Calculated properties

1. substitutional Ge_(1−x)In_x (Fd-3m, x = 3.12%, [In] = 1.4×10²¹ cm⁻³), periodic neutral impurities, r2SCAN lattice of the undoped host, spin-orbit coupling neglected, conduction band minimum taken at the L point: LAK on r2SCAN geometries (remark: not checked against measurements) valence-band shift ΔEv relative to the undoped crystal, aligned at the host cores 0.233 eV, unfolded weight at the valence band edge Ev 91 %, In contribution to the valence band maximum 6.1 %, CBM shift upon doping, with host-core alignment 0.110 eV, Bloch spectral weight of the CB edge 89 %, percentage contribution of indium to the conduction band minimum (CBM) 1.2 %